Calculated properties

According to r2SCAN meta-GGA, CaMg2PdAg2 (space group P-3m1) has a r2SCAN square-wire resistivity ρ (w = 8 nm, T = 300 K) of 24.6 micro-ohm cm.
At the r2SCAN meta-GGA level, GaIrV6 (space group Pm-3) shows a r2SCAN square-wire resistivity ρ (w = 8 nm, T = 300 K) of 92.6 micro-ohm cm.
At the r2SCAN meta-GGA level, SrIrGe2 (space group Cmcm) shows a r2SCAN square-wire resistivity ρ (w = 8 nm, T = 300 K) of 34.3 micro-ohm cm.
At the r2SCAN meta-GGA level, ordered Mg0.5Zn0.5Ag (space group Fm-3m) shows a r2SCAN square-wire resistivity ρ (w = 8 nm, T = 300 K) of 14.6 micro-ohm cm.
According to r2SCAN meta-GGA, Na3BaCaN (space group P3m1) has a r2SCAN square-wire resistivity ρ (w = 8 nm, T = 300 K) of 18.4 micro-ohm cm.
At the r2SCAN meta-GGA level, Cu2MgLa2 (space group Cmmm) shows a r2SCAN square-wire resistivity ρ (w = 8 nm, T = 300 K) of 62.5 micro-ohm cm.
At the r2SCAN meta-GGA level, Ni2YSi2 (space group I4/mmm) shows a r2SCAN square-wire resistivity ρ (w = 8 nm, T = 300 K) of 19.4 micro-ohm cm.
According to r2SCAN meta-GGA, CrB-type PtTh has a r2SCAN square-wire resistivity ρ (w = 8 nm, T = 300 K) of 24.9 micro-ohm cm.
According to r2SCAN meta-GGA, LiMg4In (space group Amm2) has a r2SCAN square-wire resistivity ρ (w = 8 nm, T = 300 K) of 16.7 micro-ohm cm.
At the r2SCAN meta-GGA level, ZnTi2C (space group R-3m) shows a r2SCAN square-wire resistivity ρ (w = 8 nm, T = 300 K) of 41.1 micro-ohm cm.
According to r2SCAN meta-GGA, Li2ZnGa (space group F-43m) has a r2SCAN square-wire resistivity ρ (w = 8 nm, T = 300 K) of 18.8 micro-ohm cm.
According to r2SCAN meta-GGA, RhYH (space group P4/mmm) has a r2SCAN square-wire resistivity ρ (w = 8 nm, T = 300 K) of 8.3 micro-ohm cm.
At the r2SCAN meta-GGA level, PdLi3H3 (space group P4/mmm) shows a r2SCAN square-wire resistivity ρ (w = 8 nm, T = 300 K) of 33.2 micro-ohm cm.
According to r2SCAN meta-GGA, epsilon-InAu3 has a r2SCAN square-wire resistivity ρ (w = 8 nm, T = 300 K) of 19.6 micro-ohm cm.
At the r2SCAN meta-GGA level, ScMgRh2 (space group Fm-3m) shows a r2SCAN square-wire resistivity ρ (w = 8 nm, T = 300 K) of 12.1 micro-ohm cm.
At the r2SCAN meta-GGA level, V3BN (space group Cmcm) shows a r2SCAN square-wire resistivity ρ (w = 8 nm, T = 300 K) of 29.1 micro-ohm cm.
According to r2SCAN meta-GGA, TaScC2 (space group R-3m) has a r2SCAN square-wire resistivity ρ (w = 8 nm, T = 300 K) of 50.3 micro-ohm cm.
According to r2SCAN meta-GGA, PbPtLa (space group P-62m) has a r2SCAN square-wire resistivity ρ (w = 8 nm, T = 300 K) of 56.6 micro-ohm cm.
At the r2SCAN meta-GGA level, zirconium silicon sulfide (space group P4/nmm) shows a r2SCAN square-wire resistivity ρ (w = 8 nm, T = 300 K) of 60.2 micro-ohm cm.
At the r2SCAN meta-GGA level, HgY (space group Pm-3m) shows a r2SCAN square-wire resistivity ρ (w = 8 nm, T = 300 K) of 43.4 micro-ohm cm.
At the r2SCAN meta-GGA level, Be2ZnP2 (space group P-3m1) shows a r2SCAN square-wire resistivity ρ (w = 8 nm, T = 300 K) of 118.8 micro-ohm cm.
At the r2SCAN meta-GGA level, InCdPdLi (space group F-43m) shows a r2SCAN square-wire resistivity ρ (w = 8 nm, T = 300 K) of 16.8 micro-ohm cm.
According to r2SCAN meta-GGA, LiPd2Cu (space group R-3m) has a r2SCAN square-wire resistivity ρ (w = 8 nm, T = 300 K) of 8.2 micro-ohm cm.
According to r2SCAN meta-GGA, Sn4Sb3 (space group C2/m) has a r2SCAN square-wire resistivity ρ (w = 8 nm, T = 300 K) of 27.7 micro-ohm cm.